Simulation summary

* cubic copper (space group No. 225), (111)[11-2] shear at a constant hydrostatic pressure of 4 GPa, other stress components relaxed, stress and strain relative to the hydrostatic state: r2SCAN ε⊥ (normal to the slip plane) at shear strain γ = 1.4% 0.0 %, ε⊥ (normal to the slip plane) at shear strain γ = 3.5% 0.0 %, ε⊥ (normal to the slip plane) at shear strain γ = 7% 0.1 %, ε⊥ (normal to the slip plane) at shear strain γ = 10.5% 0.2 %, ε⊥ (normal to the slip plane) at shear strain γ = 12.2% 0.2 %, ε⊥ (normal to the slip plane) at shear strain γ = 14% 0.2 %
* gaseous Si(CH3)2(N(CH3)2)(OB(OSiH3)2): ωB97X-D3(BJ) magnitude of the dipole moment 1.04 D
* reaction C2* → 2 C* on Al-terminated γ-TiAl(110): RPBE//rev-vdW-DF2 (remark: the saddle has no imaginary mode on a rigid slab; the surface itself rearranges; the barrier may be too low, as DFT didn't follow the whole path) activation barrier relative to the adsorbed reactant 0.95 eV
* 4H-silicon carbide, Sn_C, polytype: 4H, site: C (hexagonal), charge: +1, unpaired electrons: 1, defect conc.: 1E20/cm³, free-carrier scattering: not included: r²SCAN + T-matrix and Boltzmann transport (remark: this method missed its lab check on dopants that give free carriers; leaves out scattering by the defect's spin or reorientation; rough, as its electronic state depends on the k-points) mean rate of pure mass-difference scattering of phonons by defects at 2 THz 1.3 ns⁻¹, mean rate of pure mass-difference scattering of phonons by defects at 3 THz 11 ns⁻¹, mean rate of pure mass-difference scattering of phonons by defects at 4 THz 78 ns⁻¹, mean rate of pure mass-difference scattering of phonons by defects at 6 THz 310 ns⁻¹, mean rate of pure mass-difference scattering of phonons by defects at 8 THz 79 ns⁻¹, mean rate of pure mass-difference scattering of phonons by defects at 12 THz 76 ns⁻¹